Lu15In4NbN20 in R3m by r2SCAN -> density 11.08 g/cm3, energy above the lowest-energy combination of other phases 53 meV atom⁻¹, atomisation energy per atom 6.01 eV per atom, DOS at EF 0.10 per eV per atom
Cu3La2Ba10O6N6 in Immm, #71 by r2SCAN -> density 6.02 g/cm3, energy above the lowest-energy combination of other phases 33 meV atom⁻¹, atomisation energy per atom 4.81 eV per atom, DOS at EF 0.22 per eV per atom
Al3NbO12P2 in C2, #5 by r2SCAN -> density 2.80 g/cm3, energy above the lowest-energy combination of other phases 50 meV atom⁻¹, atomisation energy per atom 6.11 eV per atom
Al2PbO4 in Ama2, #40 by r2SCAN -> density 5.42 g/cm3, energy above the lowest-energy combination of other phases 5 meV atom⁻¹, atomisation energy per atom 5.76 eV per atom; vs measured: Al2PbO4 (P21): density 5640 kg/m³
ThEuSe2 in R-3m, #166 by r2SCAN -> density 8.36 g/cm3, energy above the lowest-energy combination of other phases 48 meV atom⁻¹, atomisation energy per atom 5.27 eV per atom, DOS at EF 0.57 per eV per atom
Sn2Nb2O7 in C2/c by r2SCAN+rVV10 -> density 5.89 g/cm3, energy above the lowest-energy combination of other phases 11 meV atom⁻¹, atomisation energy per atom 6.09 eV per atom
Ca2Bi12Se7S14 in R-3 by r2SCAN+rVV10 -> density 6.38 g/cm3, energy above the lowest-energy combination of other phases 98 meV atom⁻¹, atomisation energy per atom 3.34 eV per atom, DOS at EF 0.49 per eV per atom
CuAsTe in Pnma by r2SCAN+rVV10 -> density 6.06 g/cm3, energy above the lowest-energy combination of other phases -1 meV atom⁻¹, atomisation energy per atom 3.28 eV per atom, DOS at EF 0.19 per eV per atom